We ran TM on the (1 0 0) facet of lithium silver molybdenum oxide (LiAgMoO4) [I-4, tetragonal] (12.6 Å film) (remark: doubtful: it includes the strain energy of another functional's geometry) and found that its surface formation energy is 0.34 J/m^2.
When zirconium iridium nickel silicide (Zr2IrNi3Si4) [P-4m2, tetragonal] is calculated with r²SCAN+SOC, the N(E) within ~0.4 eV of EF is 0.381 states/eV per atom.
When a neutral Pd vacancy (site 4 of 4) in HfPd9Bi2 [P4/mmm] (24-atom cell) is calculated with optPBE-vdW, the N(E) within ~0.4 eV of EF is 0.502 states/eV per atom.
We ran r2SCAN on intermetallic Pt2Ni8Ga(1 0 0) surface [C2/m, monoclinic] (12.3 Å film) and found that its average nearest-neighbor distance is 2.460 angstrom, its film thickness measured between the outermost atomic centers is 11.65 angstrom and its separation of the closest pair of atoms is 2.399 angstrom.
We ran r2SCAN on In2KClBr2(1 1 0) surface [I4/mmm, tetragonal] (12.9 Å film) and found that its IP is 5.16 eV.
We ran r2SCAN on intermetallic PdAu3Al4 [Cc, monoclinic] and found that its density is 9.996 g/cm^3, its average nearest-neighbor distance is 2.555 angstrom, its a is 7.055 angstrom, its b is 11.95 angstrom, its unit cell dimension c is 7.259 angstrom and its interaxial angle β in the conventional cell is 119.1 deg.
When intermetallic Fe2CoNi3(0 1 0) surface [Cmmm, orthorhombic] (10.4 Å film) is calculated with PBEsol, the N(E) within ~0.2 eV of EF is 0.790 states/eV per atom and the largest single-site spin moment (m_max) is 2.981 Bohr magnetons.
We ran HSE06 on the (11-20) facet of niobium vanadium carbide (NbV2C2) [R-3m, rhombohedral] (6.0 Å film) and found that its N(E) within ~0.2 eV of EF is 0.542 states/eV per atom.
We ran GW (G0W0 from r²SCAN) on RbReO4 [I41/a] and found that its calculated minimum vertical band gap is 7.785 eV.
When zirconium gallium antimonide (Zr10Ga3Sb3) [P-62m, hexagonal] is calculated with HSE06, the N(E) within ~0.4 eV of EF is 0.432 states/eV per atom.
We ran r2SCAN on Y4SiPTe2 [P2/m, monoclinic] and found that its heat of formation is -1.59 eV atom⁻¹.
We ran MS-B86bl on intermetallic HfIn2 [I41/amd, tetragonal] and found that its N(E) within ~0.4 eV of EF is 0.381 states/eV per atom.
When vanadium cobalt germanide (VCo2Ge) [I4/mmm, tetragonal] is calculated with PBEsol, the vt (polycrystal) is 2.680 km s⁻¹ and the elastic Debye temperature θD is 398.4 K.
We ran TM on the (110) surface of Mg3PdAu [Cmcm] (9.0 Å film) and found that its WF is 3.84 eV.
When intermetallic SrPtZn [Pnma, orthorhombic] is calculated with PBEsol, the bulk modulus B0 is 76 GPa.
When Mg2Sn3O8 [C2/m] is calculated with MS2 (remark: doubtful: it includes the strain energy of another functional's geometry), the heat of formation is -2.03 eV atom⁻¹.
When a neutral molybdenum-on-aluminum antisite defect (MoAl) (next to 8 Al and 4 Mo) in intermetallic Mo4NiCuAl10 [Pmmm, orthorhombic] (32-atom cell) is calculated with PBEsol, the N(E) within ~0.4 eV of EF is 0.468 states/eV per atom.
We ran PBEsol on Fr2RbSb [P63/mmc] and found that its cell volume per atom is 52.5 Å³/atom.
When the (11-20) facet of titanium tantalum aluminum nitride (TiTaAlN) [P-6m2, hexagonal] (4.5 Å film) is calculated with HSE12s+SOC, the WF is 3.71 eV.
When intermetallic ZrMn6AlSn5 [P-6m2, hexagonal] is calculated with HSE06 (remark: doubtful), the heat of formation is -0.12 eV atom⁻¹.
When Ga2Al3InSe5S [Cm, monoclinic] is calculated with r²SCAN+D3(BJ) (remark: doubtful), the me* is 0.41 m_e.
When L10 CuAu [P4/mmm, tetragonal] is calculated with r2SCAN, the N(E) within ~0.4 eV of EF is 0.284 states/eV per atom, the Hill shear modulus is 33.61 GPa, the VRH Young's modulus is 94.14 GPa, the single-crystal elastic constant C11 is 186.1 GPa, the single-crystal elastic constant C12 is 140.5 GPa and the single-crystal elastic constant C13 is 149.6 GPa. In the lab, CuAu (fcc, Fm-3m) shows a Young's modulus of 102.97 GPa (polycrystal).
When In substituting for Cr in Fr2CrSe2 [Ibam] (1 in 6) is calculated with PBEsol, the N(E) within ~0.4 eV of EF is 0.421 states/eV per atom, the degree of spin polarisation around EF is 94.88 %, the net spin magnetization integrated over the cell is 20.98 Bohr magnetons and the largest single-site spin moment (m_max) is 3.676 Bohr magnetons.
When the (1 0 0) facet of hafnium titanium nitride (Hf2TiN3) [P21/m, monoclinic] (10.8 Å film) is calculated with PBEsol, the surface formation energy is 2.86 J/m^2.
When zirconium titanium carbide (Zr2TiC2) [C2/m, monoclinic] is calculated with HSE06, the N(E) within ~0.4 eV of EF is 0.310 states/eV per atom.
When a neutral arsenic-on-nitrogen antisite defect (AsN) in In4NP2As [Pm, monoclinic] (32-atom cell, from the pure elements) is calculated with r2SCAN, the formation enthalpy is -1.78 eV.
We ran HSE06 on the (0 1 0) facet of magnesium yttrium hafnium oxide (MgY2HfO6) [P21/c, monoclinic] (5.7 Å film) and found that its average nearest-neighbor distance is 2.029 angstrom, its film thickness measured between the outermost atomic centers is 5.069 angstrom and its separation of the closest pair of atoms is 1.953 angstrom.
We ran r2SCAN on a neutral vacancy on the ruthenium sublattice (VRu) (12-fold site) in yttrium ruthenium phosphide (YRu6P4) [P-6m2, hexagonal] (33-atom cell) (remark: doubtful: the average over energy may be far from the value at the Fermi level itself, and can even change the other way) and found that its N(E) within ~0.4 eV of EF is 0.469 states/eV per atom.
When Nb4SiBi2(1 0 0) surface [I4/mcm, tetragonal] (10.5 Å film) is calculated with PBEsol, the N(E) within ~0.2 eV of EF is 0.768 states/eV per atom.
We ran MS-B86bl on niobium nickel silicide (NbNi9Si2) [P4/mmm, tetragonal] and found that its N(E) within ~0.4 eV of EF is 0.529 states/eV per atom.
We ran HSE06 on LaBaSiGe [Cmc21, orthorhombic] and found that its calculated bandgap energy is 0.00 eV.
When intermetallic LiLaPtSn [F-43m, cubic] is calculated with r²SCAN+rVV10, the calculated widest gap in the density of states around EF is 0.770 eV and the calculated HOMO-LUMO gap is 0.770 eV.